First-principles data

Within PBEsol on HSE06 geometries, a Li–Sc defect pair (Li_Ga–Sc_Ga) in hexagonal GaN (charge -1, spin 1/2, about C1 symmetry, nucleus: Li with 4 N at 1.95 to 2.36 Å, part of the defect, 2.36 Å from the atom with the most spin) is found to have an isotropic ⁷Li hyperfine coupling a of -3.83 MHz, an axial ⁷Li hyperfine coupling b (A∥ = a + 2b) of 1.74 MHz, a quadrupole coupling eQVzz/h of ⁷Li of -0.29 MHz and a net spin on the atom (in its Voronoi cell) of 0.017 electrons.
Within r2SCAN, a S–Ti defect pair (S_O–Ti_Hf) in baddeleyite-type HfO2 (most stable geometry for each charge state) (remark: not checked against measurements) is found to have a relaxation volume (charge 0) of 11.7 Å³, a slope of the formation energy with tensile biaxial strain in the (001) plane (charge 0) of -61 meV/% and a slope of the formation energy with tensile strain under uniaxial stress along [100] (charge 0) of -36 meV/%.
a Ge dangling bond (backed by two Ge and one O) near the interface of HfO2 on Ge(001) (0.4 Å into the Ge from interface 2, the lower (001) face of Ge against HfO2, total charge 0, reaction: among the atoms of Ge-H + HF, a step that breaks Ge-H, O-Hf, Hf-O, O-H and Hf-F and forms Ge-F, Hf-O and H-H) was studied in r²SCAN+rVV10 (remark: one path at one site in one model; an end point may not be fully relaxed; may include a change elsewhere in the stack; the path dips below its start; not checked against measurements), where its reaction energy (final less initial state) equals 1.14 eV.
P at the Al position in wurtzite AlN (space group P63mc, no. 186) (net spin moment: 1 μB for charge -1, 0 μB for charge -2) was studied in DD-r²SCAN (remark: one charge is never the lowest (negative U); such barriers missed their lab check, and real ones can be far lower), where its classical capture barrier from the configuration-coordinate curves (electron capture at charge -1) equals 0.08 eV and its Marcus capture barrier (electron capture at charge -1) equals 0.09 eV.
Within optB88-vdW//rev-vdW-DF2, the reaction Ru(hfac)2(CO)2(g) + 6 HCOOH(g) → Ru(s) + 18 CO(g) + H2(g) + 12 HF(g) (hfac: hexafluoroacetylacetonate) (remark: this method missed its lab check, putting depositions too far uphill) is found to have an electronic reaction energy of 13.75 eV, a reaction free energy with each gas at 1 bar (200 °C) of -5.80 eV, a reaction free energy with each gas at 1 bar (300 °C) of -9.47 eV and a reaction free energy with each gas at 1 bar (400 °C) of -13.12 eV.
An O atom (bonded to 4 In; to 3 In without the defect; 2.44 Å from the defect) at an O vacancy with one H 2.5 Å away (charge -1; as H on metal; the missing O was bonded to 4 In; the metals nearest to the vacant site are In at 1.9 Å, In at 2.0 Å, In at 2.0 Å, In at 2.4 Å and In at 3.7 Å) in amorphous In-Ga-Zn oxide (In:Ga:Zn = 4:1:1) was studied in HSE06 on r²SCAN geometries (remark: such values missed their lab check; a learned potential made the glass; the structure isn't a minimum in HSE06; it may ionize in a larger cell; metals trap two of the electrons, and in HSE06 such forms are almost never as stable as charge +1; includes a lasting rearrangement of the glass), where its quadrupole coupling C_Q of ¹⁷O equals 3.13 MHz.
An O atom (bonded to 1 In and 3 Zn; 3.32 Å from the defect) at an O vacancy holding two H (charge +2; as one H on metal and a hydroxyl; the missing O was bonded to 2 In and 2 Zn; nearest metals Zn at 1.9 Å, In at 2.4 Å, Zn at 2.7 Å, In at 2.7 Å and Zn at 3.1 Å) in a-In-Zn-O (cation ratio In:Zn = 1:2) was studied in LAK on r²SCAN geometries (remark: such values missed their lab check; a learned potential made the glass), where its quadrupole coupling C_Q of ¹⁷O equals -2.35 MHz.
The reaction Si2H6(g) → SiH3* + SiH3* (dissociative adsorption) at two atoms of one trimer (bare As and bare As) on clean InAs(111)B-2×2 (1.92 nm² cell) was studied in r²SCAN+rVV10 (remark: not checked against measurements), where its adsorption energy before reaction (negative if bound) equals -0.40 eV and its reaction energy (from the separated reactants to the product) equals -0.56 eV.
A Ga atom (bonded to 4 O; 3.47 Å from the defect) at an O vacancy (charge +2; the missing O was bonded to 2 Ga and 1 Zn; nearest metals Ga at 1.6 Å, Ga at 2.4 Å, Zn at 2.7 Å, Ga at 3.0 Å and Ga at 3.5 Å) in a-In–Ga–Zn–O with cation ratio In:Ga:Zn = 1:4:1 was studied in r2SCAN (remark: not checked against measurements; a learned potential made the glass; includes a lasting rearrangement of the glass; without the cell's charged background, about 0.2 eV higher per unit of positive charge; with the core hole its sign may differ), where its initial-state Ga 1s binding-energy shift (relative to its element's mean in the defect-free film) equals -0.03 eV and its initial-state Ga 1s binding-energy shift (relative to the same atom without the defect) equals -0.08 eV.
Within r2SCAN, In substituting for Al at the Σ5 (310)[001] symmetric tilt grain boundary in θ-CuAl2 (substituting for Al 2.2 Å from the boundary plane, one solute atom per 0.91 nm²) (remark: not checked against measurements) is found to have a segregation energy from a substitutional site in bulk CuAl2 (negative if bound) of -0.07 eV.
Within r²SCAN+rVV10, a freestanding HfO2 membrane with (001) faces and 6 cation layers, derived from the antipolar orthorhombic Pbca polymorph (indexed with a = 10.0 Å, b = 5.2 Å, c = 5.0 Å, no adsorbates, Al-doped in the first cation layer, 2 Al on Hf sites and 1 O vacancy per 52 Å² cell) (remark: not checked against measurements) is found to have a mean effective coordination number of Al of 4.35, a mean bond length of Al of 1.810 Å, a mean Bader charge of Al of 2.49 e, a shortest distance from Al to Al of 3.25 Å, a shortest distance from Al to O vacancy of 2.27 Å and a mean change in the bond vectors far from the dopants of 0.03 Å.
Within PBE0-D3(BJ)//ωB97X-D3(BJ), SiCl(CH3)(NH2)2 + NH3 → SiCl(NH2)3 + CH4 (gas-phase protonolysis) (remark: the same calculation in ωB97M-V missed its lab check on activation energies) is found to have an activation enthalpy at 298 K (from separated reactants, singlet path) of 143.7 kJ/mol.